At the GGA-PBE level, tetragonal ordered BaZr0.5Ti0.5O3 (space group P4/mmm, no. 123) (biaxial ε_∥ = -2%, (110) plane) shows a strain perpendicular to the (110) plane of 1.276 %.